First-principles data

Q: What does HSE06@PBE give for zinc-blende AlP?
A: The calculated electronic band gap is 2.31 eV.
In experiments on AlP (F-43m), the band gap is 2.42 eV (zincblende, 300 K, indirect).

Q: What does RPBE give for CoCuAl2 (Cmme) ((001) plane strained biaxially by -1.5%)?
A: The density of states N(E) averaged over approximately EF ± 0.2 eV is 0.107 states/eV per atom.

Q: What does MACE-MPA-0+D3(BJ) (machine-learned potential) give for Zn3InGaO6 (R3m) (+2.4% biaxial strain in the (0001) plane)?
A: The V/N is 12.4 Å³/atom.

Task: estimate the GGA-PBE result for Sc2Ni2Sn (P4/mbm) (-1.5% strain applied along the [001] axis).
Answer: density of states N(E) averaged over approximately EF ± 0.2 eV 0.689 states/eV per atom, strain energy 0.956 meV/atom and applied uniaxial stress (σ > 0 for tension) -1.048 GPa

Q: What does GGA-PBE give for a 2D sheet of ordered MoS1.5Se0.5 (remark: doubtful)?
A: The electron affinity χ is 4.35 eV.

Task: estimate the EAM (force field) result for Fe5Pd4Pt (P4/mmm).
Answer: single-crystal elastic constant C44 86.41 GPa, Poisson's ratio (Voigt–Reuss–Hill average) 0.360, speed of sound (longitudinal, polycrystalline) 4.758 km s⁻¹, transverse acoustic velocity vT in polycrystalline form 2.228 km s⁻¹ and elastic Debye temperature θD 315.6 K

Q: What does r²SCAN give for Ag3Cu3Sn2 (Pm)?
A: The density of states N(E) averaged over approximately EF ± 0.2 eV is 0.221 states/eV per atom.

Q: What does GGA-PBEsol give for α-KHF2 (I4/mcm)?
A: The wavenumber of the lowest-lying optical phonon at the Brillouin zone centre (negative if imaginary) is 101.4 cm-1, the average high-frequency dielectric constant is 1.939, the zero-frequency electronic refractive index (directional average) is 1.392 and the double refraction (ne − no) is -0.024.
Experimentally, it has a refractive index of 1.342 (single crystal, at 589 nm, along c).

Q: What does GGA-PBEsol give for CuPt-ordered Ga0.5Al0.5As?
A: The V/N is 22.8 Å³/atom.

Q: What does GGA-PBEsol give for TiZrCN (P4/mmm) (+3% uniaxial strain along [100], other dimensions held)?
A: The wavenumber of the lowest-lying optical phonon at the Brillouin zone centre (negative if imaginary) is 211.0 cm-1.

Task: estimate the PBE+D3(BJ) result for InGaSSe (P-3m1).
Answer: formation energy -0.54 eV atom⁻¹

Q: What does PET-MAD-S 1.6+D3(BJ) (machine-learned potential) give for ZrHf2S4Se2 (P3m1)?
A: The V/N is 23.3 Å³/atom.

Q: What does r²SCAN give for Hf2ZrNbSe8 (P-4m2) (remark: doubtful: it includes the strain energy of another functional's geometry)?
A: The formation energy is -1.01 eV atom⁻¹.

Task: estimate the r2SCAN+rVV10 result for Pt2Al (P6_3/mmc).
Answer: density of states N(E) averaged over approximately EF ± 0.2 eV 0.297 states/eV per atom

Task: estimate the GGA-PBEsol result for Li6CoCl8 (Fm-3m).
Answer: maximum site-projected spin moment 2.421 Bohr magnetons

Task: estimate the GGA-PBE result for ordered CsCl0.25Br0.75 (Cmmm) ((001) plane strained biaxially by -1%) (remark: doubtful).
Answer: harmonic average of the effective mass of holes over crystal directions 1.655 m_0